HSE06 predicts that the (100) surface of Sn2Ge3SeTe4 (Imm2, No. 44) (4.2 Å thick film) has an ionization potential of 4.67 eV.
HISS gives the (100) surface of BaH2TeO2F4 (Pmn21) (4.1 Å film) an ionization potential of 8.24 eV.
vdW-DF-cx predicts that a sheet of SnPO3F (P21/c) (2 layers) has an ionization potential of 6.62 eV.
LDA predicts that the (010) surface of HgZn2Se3 (Cc, No. 9) (18.5 Å thick film) has an ionization potential of 5.64 eV.
HSE06 predicts that the (110) surface of HoOH (F-43m, No. 216) (3.7 Å thick film) has an ionization potential of 5.58 eV.
HSE12 predicts that the (101) surface of zinc orthosilicate (Zn2SiO4) (I-42m, No. 121) (4.0 Å thick film) has an ionization potential of 8.29 eV.
HSEsol predicts that a two-dimensional (2D) nanosheet of nickel(IV) oxide (NiO2) (P63mc, No. 186) (3-layer-thick film) has an ionization potential of 9.67 eV.
r2SCAN+D4 predicts that the (100) surface of Mg2CuInS4 (I-42m, No. 121) (5.6 Å thick film) has an ionization potential of 4.92 eV.
rev-vdW-DF2 gives a two-dimensional (2D) nanosheet of Zr3SSe5 (P31m, No. 157) (2-layer-thick film) an ionization potential of 5.85 eV.
HSE06 predicts that the (11-20) surface of MgLa2HfO6 (R-3, No. 148) (8.6 Å thick film) has an ionization potential of 6.62 eV.
PBEsol gives the (010) surface of GaAlN2 (Cm, No. 8) (4.7 Å thick film) an ionization potential of 5.53 eV.
r2SCAN+rVV10 predicts that the (010) surface of NbCoP (Pnma) (7.1 Å film) has an ionization potential of 4.47 eV.
PBEsol predicts that the (110) surface of silver astatide (AgAt) (F-43m, No. 216) (7.0 Å thick film) has an ionization potential of 5.20 eV.
PBEsol+D3 gives the (100) surface of matlockite-type BaFI (P4/nmm) (9.2 Å film) an ionization potential of 4.99 eV.
rVV10 predicts that a two-dimensional (2D) nanosheet of MgPbBr4 (P2/m, No. 10) (2-layer-thick film) has an ionization potential of 6.73 eV.
TASK predicts that the (010) surface of AgHgSI (P212121) (7.6 Å film) has an ionization potential of 5.97 eV.